Computed values

Compound	Symmetry	Case	Theory	Smallest-magnitude principal value of the ¹⁷O hyperfine tensor [MHz]	Intermediate-magnitude principal value of the ¹⁷O hyperfine tensor [MHz]	Oxygen-17 hyperfine interaction tensor eigenvalue farthest from zero [MHz]	A_iso^core(¹⁷O) [MHz]
alpha-quartz SiO₂	P3₂21, #154	interstitial oxygen adjacent to interstitial oxygen, charge 0, spin 1, about C1 symmetry, nucleus: O with 2 Si at 1.60 to 1.61 Å, 2.47 Å from the atom with the most spin	HSE06	1.64	2.30	3.10	0.01